compound, symmetry, functional, remark, bulk modulus B [GPa]
Li2Ca2Br5Cl, P1, PBEsol, -, 25
Ti3Au2NiGaAl2, Amm2, PBEsol, -, 147
ZnHg2Cu3, P-3m1, HSE06, -, 101
TaRhCu2, I4/mmm, PBEsol, -, 223
ordered BeZn0.5Cd0.5S2, Pm, PBEsol, -, 80
TaCu2Zn3, P4/mmm, PET-OMat-S (machine-learned potential), -, 125
VSi2C3, P3m1, PBEsol, -, 211
BaZrSb2O8, P-3m1, PBEsol, -, 59
L12 TiNi3, -, optB88-vdW, -, 194
Au4Ag3, I4/mmm, SevenNet-l3i5 (machine-learned potential), -, 117
Sc3InO, Pm-3m, PBEsol, -, 108
Lu2RuP, Amm2, PET-OMAD-S (machine-learned potential), doubtful: it relaxed to a cell whose proportions differ from the given one's by over 8%, 100